At the PET-OMAD-S (machine-learned potential) level, ZnIrBr6 (P3) (remark: doubtful: the cells may differ in a second way, such as a distortion that only some of them made, so their differences needn't come from the stated change) shows an energy per atom referenced to the R-3 atomic arrangement of -8.842 meV/atom.
At the r2SCAN level, CdHfO3 (R3c) (R3 ordering, 100% unlike pairs) shows an energy per atom referenced to the R-3 atomic arrangement of -6.971 meV/atom.
At the HSE06 level, Hf6NO (P-3) (remark: doubtful: it includes the strain energy of another functional's geometry) shows an energy per atom referenced to the R-3 atomic arrangement of 5.102 meV/atom.
At the r2SCAN level, CdIn2SiO6 (R3) (R3 ordering, 65% unlike pairs) shows an energy per atom referenced to the R-3 atomic arrangement of -22.98 meV/atom.